Calculated properties

## Sc3ZnAl3Ge2 (space group P-62m)
HSE results
calculated band gap: 0.0 eV

## SrScAgSeTe2 (space group Cmcm)
r²SCAN+D3(BJ)-ATM results
calculated band gap: 0.8 eV

## Pd3Se4 (space group C2/m)
rMS-RPBEl results
calculated band gap: 0.0 eV

## Sr2ZnO3 (001) (space group C2/c), slab thickness = 11.8 Å
optB88-vdW results
calculated band gap: 2.1 eV

## Cu2HgSiS4 (space group I-42m)
HSE results
calculated band gap: 1.7 eV

## LiC12 (space group P6/mmm)
LDA results
calculated band gap: 0.0 eV
experiment: band gap = 0 eV (a metal, no gap)

## BaBePH (space group P3m1)
SCAN+rVV10 results
calculated band gap: 1.7 eV

## Pb4SnSe2Te3 (space group Imm2), (100) surface, 8.9 Å film
HSE results
calculated band gap: 1.3 eV

## Ru2Co2NiSi10 (100) (space group C2/m), slab thickness = 9.1 Å
WC results
calculated band gap: 0.0 eV

## MgCd2Zn2S5 (010) (space group Cm), slab thickness = 3.9 Å
HISS+SOC results
calculated band gap: 4.1 eV

## Ba2Au (space group I4/mcm)
HSEsol results
calculated band gap: 0.0 eV

## V3CrAl2C2 (11-20) (space group P3m1), slab thickness = 4.3 Å
r²SCAN results
calculated band gap: 0.0 eV

## HfTa5Mo6 (001) (space group Immm), slab thickness = 6.8 Å
HSE results
calculated band gap: 0.0 eV

## V3Al (010) (space group Cmmm), slab thickness = 8.5 Å
r²SCAN results
calculated band gap: 0.0 eV
experiment: bulk V3Al (phase not stated): band gap = 0 eV (a metal, no gap)

## Mg8Ag6Sn, thin (10-11)-oriented layer, thickness: approx. 13 Å, indexing: ordered cell, substitution: Pd for outermost Ag
r²SCAN results
calculated band gap: 0.0 eV

## Ni3Al2AgCu9 (space group Cm)
LDA results
calculated band gap: 0.0 eV